Simulation summary

Compound; Symmetry; System; Method; Remark; Result
MnAu12Cu3; P4/mmm; neutral Au-on-Cu antisite (site 2 of 2), 32-atom supercell, referenced to the pure elements; PET-OMat-S (machine-learned potential); -; formation energy 0.18 eV
MgHfPt2Bi2; Fdd2; neutral Mg-on-Pt antisite, 24-atom host supercell; DFT (r2SCAN); -; "average outward displacement of the defect's nearest neighbors 0.102 Å; greatest distance moved by any host atom 0.328 Å"
lanthanum orthoantimonate; C2/c; Bi dopant on a La site, 1/8 substitution; DD-PBE0; -; "calculated largest gap near EF 4.701 eV; calculated energy of the lowest unoccupied state relative to the highest occupied state 4.701 eV"
NbCo2Al3; P4/mmm; -; SevenNet-l3i5 (machine-learned potential); without LO-TO splitting; highest Γ-point phonon frequency 396 1/cm